DFT results

AM05 predicts that the (311) surface of Ga1 Rh3 (space group Pm-3m, #221) (11.4 Å thick) has a work function Φ of 4.58 eV.
DFT (PBEsol) predicts that the (11-20) surface of ordered Nb<sub>2</sub>CSi<sub>0.5</sub>Ge<sub>0.5</sub> (space group P-6m2, #187) (6.4 Å thick) has a work function Φ of 4.01 eV.
DFT (PBEsol) gives the (100) surface of Mg1 O6 Rh1 Sr2 (space group I4/m, #87) (8.3 Å thick) (remark: not the ground state; doubtful) a work function Φ of 5.61 eV.
optPBE-vdW predicts that the (100) surface of Cd1 Sn1 Te4 Zn2 (space group C2/m, #12) (20.5 Å thick) has a work function Φ of 4.69 eV.
DFT (PBEsol) gives the (010) surface of As1 P1 V1 W1 (space group Pmn2<sub>1</sub>, #31) (5.7 Å thick) a work function Φ of 4.92 eV.
PBEsol+D3(BJ) gives substitutional phosphorus on the tellurium site (6-fold site) in a sheet of ordered As<sub>2</sub>S<sub>1.5</sub>Te<sub>1.5</sub> (1/6 substitution) (remark: doubtful) a work function Φ of 5.85 eV.
DFT (PBEsol) gives the (11-20) surface of Hf2 N1 (space group P-3m1, #164) (14.4 Å thick) a work function Φ of 3.18 eV.
BEEF-vdW predicts that a (10-10) film of AuBi (about 12 Å thick) has a work function Φ of 4.18 eV.
DFT (PBEsol) gives the (001) surface of Bi1 O6 Pb2 Ru1 (space group P2<sub>1</sub>/c, #14) (12.5 Å thick) (remark: not the ground state) a work function Φ of 4.19 eV.
r2SCAN meta-GGA predicts that a sheet of Ta2Mo3S10 has a work function Φ of 6.03 eV.
r2SCAN+rVV10 predicts that an atomically thin sheet of Al1 Ni5 Se2 (space group I4/mmm, #139) (2 ML) has a work function Φ of 4.95 eV.
Measurements on VO2 (P21/c) find a work function of 4.81 eV. DFT (PBEsol) predicts that the (110) surface of VO<sub>2</sub>(R) (6.4 Å thick) has a work function Φ of 5.25 eV.
WC predicts that the (11-20) surface of Ag1 Au1 (space group P-6m2, #187) (8.6 Å thick) has a work function Φ of 4.63 eV.
EV93 gives the (010) surface of As3 Ba1 (space group P2<sub>1</sub>/c, #14) (11.7 Å thick) a work function Φ of 3.55 eV.
r2SCAN meta-GGA predicts that a (11-20) slab of Ga2 Ir2 Mg1 Sc1 (~9 Å thick, outermost Ga replaced by Al) has a work function Φ of 4.48 eV.
DFT-LDA gives the (010) surface of Bi1 Sc5 Te4 (space group Immm, #71) (11.7 Å thick) a work function Φ of 3.91 eV.
HSE12s gives a sheet of CaC12 (space group P6/mmm) (1 layer) (remark: doubtful) a work function Φ of 3.53 eV.
DFT-LDA predicts that a (001) slab of Ge1 Ir1 La1 (about 10 Å thick, orientation given in the ordered crystal's axes, with scandium in place of the outermost lanthanum) has a work function Φ of 4.39 eV.
r2SCAN meta-GGA predicts that the (001) surface of RhSb2 (space group P21/c) (6.0 Å film) (remark: doubtful) has a work function Φ of 4.28 eV.
PBEsol+SOC gives an atomically thin sheet of Mn1 Se4 Sn1 (space group C2/m, #12) (number of layers: 1) a work function Φ of 5.63 eV.
optPBE-vdW gives the (100) surface of TiCoSn (space group Pnma) (12.4 Å film) a work function Φ of 4.23 eV.
DFT-LDA predicts that the (110) surface of MnFeNiGa (space group F-43m) (4.0 Å film) has a work function Φ of 4.45 eV.
DFT (PBEsol) gives the (11-20) surface of C2 Ga2 Mo3 Ti1 (space group P3m1, #156) (7.6 Å thick) a work function Φ of 3.94 eV.
r2SCAN meta-GGA predicts that the (110) surface of Al1 Fe1 Ru1 Ta1 (space group F-43m, #216) (4.2 Å thick) has a work function Φ of 4.54 eV.
HSE06 hybrid DFT gives the (010) surface of ordered Hf<sub>0.25</sub>Ti<sub>1.75</sub>N (space group Imm2, #44) (3.5 Å thick) a work function Φ of 3.74 eV.
DFT (PBEsol) gives the (110) surface of rock-salt NpTe (10.8 Å thick) a work function Φ of 3.12 eV.
DFT (PBEsol) gives the (110) surface of Ag1 Ru1 Ti4 (space group P4/mmm, #123) (4.2 Å thick) a work function Φ of 4.12 eV.
vdW-DF-cx predicts that a (110) slab of Fe1 Pd2 Zn1 (~8 Å thick, outermost Zn replaced by Ga) has a work function Φ of 4.53 eV.
r2SCAN meta-GGA predicts that the (100) surface of Cu1 Rh2 W1 (space group I4/mmm, #139) (3.9 Å thick) has a work function Φ of 5.00 eV.
HSE06 hybrid DFT predicts that the (110) surface of In2 N1 Zr4 (space group I4<sub>1</sub>/amd, #141) (7.8 Å thick) has a work function Φ of 3.49 eV.
DFT (PBEsol) gives the (11-20) surface of Ba1 Ga1 Ni1 Pd1 (space group R3m, #160) (6.4 Å thick) a work function Φ of 3.22 eV.
HSE06 hybrid DFT predicts that the (11-20) surface of Ca1 Rh1 Sb2 (space group R3m, #160) (6.4 Å thick) has a work function Φ of 3.82 eV.